Compound & Space group & Theory & Crystal density [g/cm^3] & Mean nearest-neighbour distance [Å] & Lattice constant a [Å] & Cell parameter along the b axis [Å] & Lattice constant c [Å] & Mean distance between the platinum site and the 4 closest atoms [Å] \\
\hline
PtWSi & #62 & PBE & 15.30 & 2.398 & 6.014 & 4.012 & 7.322 & 2.452 \\